Computed values

PET-MAD-S 1.6 (machine-learned potential) run on Sn2Si2S4TeSe3, sheet finished: alloy formation energy referenced to the corresponding SnSiS2Se2 and SnSiS2Te2 sheets = 3.265 meV atom⁻¹